Computed values

Q: What does ωB97X-D3(BJ) give for the gas-phase reaction MoO2Br2 + cyclo[OSiH2OSiH2] → MoO2(OSiH2OSiH2Br)Br (second reactant: a molecular model of a siloxane ring of two Si; surface modeled: silica)?
A: The molybdenum–bromine distance across the broken bond in the product is 3.62 Å, the MBO of the broken Mo–Br bond in the product is 0.09, the length of the new molybdenum–oxygen bond in the reaction product is 1.85 Å, the Mayer bond order of the new Mo-O bond in the product is 0.85, the length of the new silicon–bromine bond in the reaction product is 2.22 Å and the Mayer bond order of the new Si-Br bond in the product is 1.09.

Q: What does ωB97X-D3(BJ) give for the first-order saddle point on the gas-phase potential energy surface for MoO2Br2 + Si(OH)(OSiH3)3 → MoO2(OH)Br + SiBr(OSiH3)3 (singlet path; second reactant: a molecular model of a lone silanol; surface modeled: silica)?
A: The breaking molybdenum–bromine bond distance is 2.73 Å, the Mayer bond order of the breaking Mo–Br bond is 0.49, the breaking silicon–oxygen bond distance is 2.32 Å, the Mayer bond order of the breaking Si–O bond is 0.20, the Mo-O distance (forming bond) is 1.98 Å and the Mayer bond order of the forming Mo-O bond is 0.62.

Task: estimate the ωB97X-D3(BJ) result for the gas-phase reaction MoO2Br2 + Si(OCH3)(OSiH3)3 → MoO2(OSi(OSiH3)3)Br + CH3Br (second reactant: a molecular model of a methoxy group; surface modeled: silica).
Answer: reacting Mo-Br bond length in reactant 1 2.38 Å, MBO of the reacting Mo–Br bond in reactant 1 1.03, q(Mo) (Hirshfeld, reactant 1) 0.83 e, reacting C-O bond distance in reactant 2 1.42 Å, MBO(C–O) for the reacting bond in the second reactant 0.87 and C Hirshfeld charge (reactant 2) -0.02 e

Q: What does ωB97X-D3(BJ) give for the first-order saddle point on the gas-phase protolysis pathway from MoBr4 + HI to MoBr3I + HBr (triplet path)?
A: The breaking molybdenum–bromine bond distance is 2.57 Å, the Mayer bond order of the breaking Mo–Br bond is 0.63, the breaking hydrogen–iodine bond distance is 2.34 Å, the Mayer bond order of the breaking H–I bond is 0.17, the Mo-I distance (forming bond) is 2.71 Å and the Mayer bond order of the forming Mo-I bond is 0.90.

Q: What does ωB97X-D3(BJ) give for the reactant complex (RC) for MoO2Br2 + SiH(OSiH3)3 → MoH(O)2Br + SiBr(OSiH3)3 in the gas phase (singlet; second reactant: a molecular model of a hydride; surface modeled: silica)?
A: The distance between the Mo and Br atoms whose bond is broken in the reaction is 2.43 Å, the Mayer bond order for the molybdenum–bromine bond that undergoes cleavage in the reaction is 0.98, the distance between the Si and H atoms whose bond is broken in the reaction is 1.46 Å, the Mayer bond order for the silicon–hydrogen bond that undergoes cleavage in the reaction is 0.98, the Mo-H bond distance (bond that forms during the reaction) is 3.38 Å and the Mo–H Mayer BO (bond made in the reaction) is 0.00.

Q: What does ωB97X-D3(BJ) give for the activated complex of the bimolecular gas-phase abstraction in which MoBr4 and CH3 react to form MoBr3 and CH3Br (quartet path)?
A: The breaking molybdenum–bromine bond distance is 2.45 Å, the Mayer bond order of the breaking Mo–Br bond is 0.95, the C-Br distance (forming bond) is 2.38 Å and the Mayer bond order of the forming C-Br bond is 0.41.

Q: What does ωB97X-D3(BJ) give for gaseous MoBr(CO)3 (name: bromotricarbonylmolybdenum)?
A: The Mo–Br separation is 2.433 Å, the shortest centre–ligand Mo–C bond distance is 1.930 Å, the longest Mo–C distance from the central atom to a ligand is 1.983 Å, the smallest bromine–molybdenum–carbon angle is 110 °, the maximum bond angle θ(Br-Mo-C) is 135 ° and the C-Mo-C bond angle (min.) is 82 °.

Q: What does ωB97X-D3(BJ) give for the homogeneous gas reaction MoO2Br2 + SiCl2 → MoO2(SiBrCl2)Br (bond insertion)?
A: The reacting Mo-Br bond length in reactant 1 is 2.38 Å, the MBO of the reacting Mo–Br bond in reactant 1 is 1.03 and the q(Mo) (Hirshfeld, reactant 1) is 0.83 e.

Q: What does ωB97X-D3(BJ) give for the gas-phase ligand exchange MoBr4 + Al(CH3)2Cl → MoBr3Cl + Al(CH3)2Br?
A: The reacting Mo-Br bond length in reactant 1 is 2.36 Å, the MBO of the reacting Mo–Br bond in reactant 1 is 1.17, the q(Mo) (Hirshfeld, reactant 1) is 0.49 e, the reacting Al-Cl bond distance in reactant 2 is 2.11 Å, the MBO(Al–Cl) for the reacting bond in the second reactant is 1.14 and the Al Hirshfeld charge (reactant 2) is 0.58 e.

Q: What does ωB97X-D3(BJ) give for an intermediate in the gas-phase exchange of ligands between MoO2Br2 and BCl3 to give MoO2BrCl and BBrCl2 (singlet, with both the old and the new bonds)?
A: The distance between the Mo and Br atoms whose bond is broken in the reaction is 2.57 Å, the Mayer bond order for the molybdenum–bromine bond that undergoes cleavage in the reaction is 0.69, the distance between the B and Cl atoms whose bond is broken in the reaction is 1.91 Å, the Mayer bond order for the boron–chlorine bond that undergoes cleavage in the reaction is 0.85, the Mo-Cl bond distance (bond that forms during the reaction) is 2.57 Å and the Mo–Cl Mayer BO (bond made in the reaction) is 0.53.

Q: What does ωB97X-D3(BJ) give for the vapor-phase conversion of MoO2Br2 and AlI3 into MoO2BrI and AlBrI2 by exchange of ligands?
A: The reacting Mo-Br bond length in reactant 1 is 2.38 Å, the MBO of the reacting Mo–Br bond in reactant 1 is 1.03, the q(Mo) (Hirshfeld, reactant 1) is 0.83 e, the reacting Al-I bond distance in reactant 2 is 2.43 Å, the MBO(Al–I) for the reacting bond in the second reactant is 1.29 and the Al Hirshfeld charge (reactant 2) is 0.35 e.

Task: estimate the ωB97X-D3(BJ) result for an intermediate of the gas-phase abstraction MoO2Br2 + SiH3 → MoO2Br + SiH3Br (doublet, with both the old and the new bonds, off the path).
Answer: distance between the Mo and Br atoms whose bond is broken in the reaction 2.60 Å, Mayer bond order for the molybdenum–bromine bond that undergoes cleavage in the reaction 0.50, Si-Br bond distance (bond that forms during the reaction) 2.29 Å and Si–Br Mayer BO (bond made in the reaction) 0.89

Q: What does ωB97X-D3(BJ) give for the reactant complex of the gas-phase ligand exchange MoO2Br2 + BH3 → MoH(O)2Br + BH2Br (singlet)?
A: The distance between the Mo and Br atoms whose bond is broken in the reaction is 2.43 Å, the Mayer bond order for the molybdenum–bromine bond that undergoes cleavage in the reaction is 1.09, the distance between the B and H atoms whose bond is broken in the reaction is 1.39 Å, the Mayer bond order for the boron–hydrogen bond that undergoes cleavage in the reaction is 0.41, the Mo-H bond distance (bond that forms during the reaction) is 1.80 Å and the Mo–H Mayer BO (bond made in the reaction) is 0.53.

Task: estimate the ωB97X-D3(BJ) result for the reactant complex (RC) for MoO2Br2 + HOSiH2OSiH2OH → MoO2(OSiH2OSiH2OH)Br + HBr in the gas phase (singlet; second reactant: a molecular model of a pair of neighbouring silanols; surface modeled: silica).
Answer: distance between the Mo and Br atoms whose bond is broken in the reaction 2.52 Å, Mayer bond order for the molybdenum–bromine bond that undergoes cleavage in the reaction 0.87, distance between the H and O atoms whose bond is broken in the reaction 0.97 Å, Mayer bond order for the hydrogen–oxygen bond that undergoes cleavage in the reaction 0.90, Mo-O bond distance (bond that forms during the reaction) 2.40 Å and Mo–O Mayer BO (bond made in the reaction) 0.22

Task: estimate the ωB97X-D3(BJ) result for the transition state of the gas-phase protolysis MoO2Br2 + (CH3)2NNH2 → MoO2(CH3N(CH3)NH)Br + HBr (singlet path).
Answer: breaking molybdenum–bromine bond distance 3.73 Å, Mayer bond order of the breaking Mo–Br bond 0.11, breaking hydrogen–nitrogen bond distance 1.15 Å, Mayer bond order of the breaking H–N bond 0.58, Mo-N distance (forming bond) 2.11 Å and Mayer bond order of the forming Mo-N bond 1.01

Task: estimate the ωB97X-D3(BJ) result for the transition state of the gas-phase reaction MoO2Br2 + Si(NH2)(OSiH3)3 → MoO2(NHSi(OSiH3)3)Br + HBr (singlet path; second reactant: a molecular model of an amino group on oxide; surface modeled: silicon oxynitride) (remark: another of the model's groups binds in the highest saddle, which may lie too low).
Answer: breaking molybdenum–bromine bond distance 3.25 Å, Mayer bond order of the breaking Mo–Br bond 0.28, breaking hydrogen–nitrogen bond distance 1.59 Å, Mayer bond order of the breaking H–N bond 0.12, Mo-N distance (forming bond) 2.05 Å and Mayer bond order of the forming Mo-N bond 0.74

Q: What does PBE0-D3(BJ) give for gaseous MoBr2?
A: The d_Mo-Br (central atom-ligand bond) is 2.406 Å, the IAO atomic charge at the Mo centre is 0.76 e and the QTAIM charge on the central Mo is 1.05 e.

Q: What does ωB97X-D3(BJ) give for the gas-phase reaction MoO2Br2 + B(OH)(OSiH3)2 → MoO2(OB(OSiH3)2)Br + HBr (second reactant: a molecular model of boron's hydroxyl; surface modeled: silica)?
A: The reacting Mo-Br bond length in reactant 1 is 2.38 Å, the MBO of the reacting Mo–Br bond in reactant 1 is 1.03, the q(Mo) (Hirshfeld, reactant 1) is 0.83 e, the reacting H-O bond distance in reactant 2 is 0.96 Å and the MBO(H–O) for the reacting bond in the second reactant is 0.91.

Task: estimate the ωB97X-D3(BJ) result for gaseous MoBr(CO)4 (name: bromotetracarbonylmolybdenum).
Answer: Mo–Br separation 2.476 Å, shortest centre–ligand Mo–C bond distance 1.988 Å, longest Mo–C distance from the central atom to a ligand 2.110 Å, smallest bromine–molybdenum–carbon angle 89 °, maximum bond angle θ(Br-Mo-C) 134 ° and C-Mo-C bond angle (min.) 84 °

Q: What does ωB97X-D3(BJ) give for the TS for the homogeneous vapor-phase exchange of ligands that converts MoO2Br2 and SiH2Cl2 into MoO2BrCl and SiH2BrCl (singlet path)?
A: The breaking molybdenum–bromine bond distance is 2.57 Å, the Mayer bond order of the breaking Mo–Br bond is 0.68, the breaking silicon–chlorine bond distance is 2.30 Å, the Mayer bond order of the breaking Si–Cl bond is 0.67, the Mo-Cl distance (forming bond) is 2.53 Å and the Mayer bond order of the forming Mo-Cl bond is 0.55.